DFT results

When the neutral C_i defect in C7Ta4Zr3 (space group P1, triclinic) (supercell size: 42 atoms, reference: pure elements) is calculated with DFT (LDA) (remark: doubtful: it includes the strain energy of another functional's geometry), the defect formation enthalpy ΔH_f is 3.29 eV. When the neutral Sn_i defect in GeLi2S4Sn (space group Cm, monoclinic) (supercell size: 32 atoms, reference: pure elements) is calculated with r²SCAN+SOC (remark: doubtful: it includes the strain energy of another functional's geometry), the defect formation enthalpy ΔH_f is 2.48 eV. When the neutral V_Se defect (site 2 of 4) in Pt3Se8Ta (space group P-3m1, trigonal) (supercell size: 36 atoms, reference: pure elements) is calculated with HSE06+D3(BJ) (remark: doubtful: it includes the strain energy of another functional's geometry), the defect formation enthalpy ΔH_f is 2.45 eV. We ran r²SCAN-L on the neutral V_Cu defect in AuCu3 (space group P6_3/mmc, hexagonal) (24-atom simulation cell, Au-rich chemical potentials) (remark: doubtful: it includes the strain energy of another functional's geometry) and found that its defect formation enthalpy ΔH_f is 0.51 eV. When the neutral V_Ir defect in Co2Ir2TiZn2Zr (space group P-4m2, tetragonal) (supercell size: 32 atoms, reference: pure elements) is calculated with SevenNet-0 (machine-learned potential), the defect formation enthalpy ΔH_f is 1.56 eV. We ran BEEF-vdW on the neutral V_Rh defect in NiRh4 (space group I4/m, tetragonal) (30-atom simulation cell, Rh-rich chemical potentials) (remark: doubtful: it includes the strain energy of another functional's geometry) and found that its defect formation enthalpy ΔH_f is 1.37 eV. We ran DFT (r2SCAN) on the neutral V_N defect (site 2 of 8) in Ge3In2N8Zn3 (space group Pm, monoclinic) (supercell size: 32 atoms, reference: pure elements) and found that its defect formation enthalpy ΔH_f is 3.02 eV. We ran PET-MAD-S 1.6 (machine-learned potential) on the neutral V_Si defect (next to 1 Ge and 3 Si) in Ge3Si6Sn5 (space group P1, triclinic) (supercell size: 28 atoms, reference: pure elements) and found that its defect formation enthalpy ΔH_f is 1.96 eV. When the neutral v_Br defect in BrCl5Rb2V (space group I4mm, tetragonal) (supercell size: 36 atoms, reference: pure elements) is calculated with r²SCAN+D3(BJ) (remark: doubtful: the run may have ended in a false, metastable or unconverged electronic or spin state), the defect formation enthalpy ΔH_f is 0.52 eV. When a neutral As-on-Pd antisite in Sr3Pd2As3 (space group P21/m) (32-atom cell, from the pure elements) is calculated with OFR2 (remark: doubtful: it includes the strain energy of another functional's geometry), the defect formation enthalpy ΔH_f is 0.91 eV. We ran DFT (r2SCAN) on the neutral In_Cu defect in CuIn4Ir (space group P4/mmm, tetragonal) (supercell size: 24 atoms, reference: pure elements) and found that its defect formation enthalpy ΔH_f is 0.50 eV. When a neutral Zn vacancy in Y4Au3Zn (space group P4/mmm) (32-atom cell, from the pure elements) is calculated with DFT (r2SCAN), the defect formation enthalpy ΔH_f is 1.32 eV.